First-principles data

crystal & symmetry & case & theory & remark & isotropic ²⁹Si hyperfine coupling a [MHz] & axial ²⁹Si hyperfine coupling b (A∥ = a + 2b) [MHz] \\
\hline
diamond cubic Si & Fd-3m & S on Si's site next to interstitial Cl, charge 0, spin 1/2, about Cs symmetry, nucleus: Si with 4 Si at 2.34 to 2.36 Å, 3.44 Å from the atom with the most spin, mean of 2 alike & HSE06 & the isotropic part lacks core polarization & -24.1 & 1.12 \\